* a-InGaZnO₄ model prepared by cooling at 3 K/ps, In atom (bonded to 6 O; 2.81 Å from the defect) at interstitial H (charge +1; as a hydroxyl; nearest metals In at 2.3 Å, Zn at 2.4 Å, Zn at 2.4 Å, Ga at 2.7 Å and In at 2.8 Å): HSE06 on r²SCAN geometries (remark: such values missed their lab check, which had only other elements; a learned potential made the glass; includes a lasting rearrangement of the glass) ¹¹⁵In quadrupolar coupling constant C_Q -157 MHz